Calculated properties

compound; space group; functional; electron m* at 7° relative to [10−1] [m_e]; me* at 23° from the ab-plane normal [m_e]; electron m* (∥ b) [m_e]
C2H2BF3IN; P21/c, monoclinic; r2SCAN+rVV10; 3.6; 8.3; 11